Compound, System, Theory, Strain energy per atom [meV atom⁻¹], Direction-averaged in-plane stress σip (positive for tension) [GPa]
n = 3 Ruddlesden–Popper Sr4Ti3O10, "biaxially strained by +1.6% in the (110) plane, cell otherwise fixed", PBEsol, 7.270, 5.605